Simulation summary

OFR2 predicts that Cu2I3 (#9) has a density of states within about 0.4 eV of the Fermi level of 0.913 states/eV per atom.
HSE06 predicts that substitutional Sc on the Zr site in CaZrP2 (#166) (1/7 substitution) has a density of states within about 0.4 eV of the Fermi level of 0.145 states/eV per atom.
HSE06 predicts that a neutral Zr antisite on the Al site (site 2 of 3) in Zr2NiAl8 (#123) (calculated in a cell of 44 atoms) has a density of states within about 0.4 eV of the Fermi level of 0.295 states/eV per atom.
HSE06 predicts that a neutral Au monovacancy (site 4 of 7) in Au14CuGe (#38) (calculated in a cell of 32 atoms) has a density of states within about 0.4 eV of the Fermi level of 0.277 states/eV per atom.
r2SCAN+D4+SOC gives MgAuAg3 (#15) a density of states within about 0.4 eV of the Fermi level of 0.262 states/eV per atom.
r2SCAN gives a neutral Cu-on-Ga antisite (site 3 of 3) in Sr2IrCu3Ga4 (P-4m2) (30-atom cell) a density of states within about 0.4 eV of the Fermi level of 0.461 states/eV per atom.
HSE06+D3(BJ) gives SnTiS2Se2 (#2) a density of states within about 0.4 eV of the Fermi level of 0.101 states/eV per atom.
PBEsol gives Mg6IrZn (#139) a density of states within about 0.4 eV of the Fermi level of 0.327 states/eV per atom, a shear modulus (Hill average) of 28.88 GPa, a Young's modulus (Hill average) of 74.07 GPa, an elastic constant C11 of 116.5 GPa, an elastic constant C12 of 17.76 GPa and an elastic constant C13 of 49.65 GPa.
LDA gives a neutral Hf monovacancy in Hf2ZnC (#166) (calculated in a cell of 28 atoms) a density of states within about 0.4 eV of the Fermi level of 0.454 states/eV per atom.
PBEsol gives LaRu2SiAs (#107) a density of states within about 0.4 eV of the Fermi level of 0.448 states/eV per atom.
PBEsol predicts that a neutral Pd monovacancy (next to 8 Pd and 4 Sr) in SrTiPd6 (#123) (calculated in a cell of 32 atoms) has a density of states within about 0.4 eV of the Fermi level of 0.627 states/eV per atom.
vdW-DF3-opt1 gives Ru2B3 (#194) a density of states within about 0.4 eV of the Fermi level of 0.211 states/eV per atom.
r2SCAN+SOC gives Pt2Zn3Sn2 (P63/mmc) a density of states within about 0.4 eV of the Fermi level of 0.261 states/eV per atom.
HSE06 predicts that Sr8Te5Se (C2/m) has a density of states within about 0.4 eV of the Fermi level of 0.183 states/eV per atom.
HSE06 gives Sc2Ir3Rh3B4 (#10) a density of states within about 0.4 eV of the Fermi level of 0.268 states/eV per atom.
optB88-vdW predicts that a neutral Hf monovacancy in Ti5Hf2C2N5 (#12) (calculated in a cell of 42 atoms) has a density of states within about 0.4 eV of the Fermi level of 0.312 states/eV per atom.